First-principles data

When tetragonal Ta₃Ru₂Ti (space group P4/mmm, No. 123) is calculated with DFT (PBEsol), the basal-plane ρλ is 12.21 10⁻¹⁶ Ω m², the c-axis resistivity–mean free path product is 22.25 10⁻¹⁶ Ω m² and the ν_VRH is 0.371.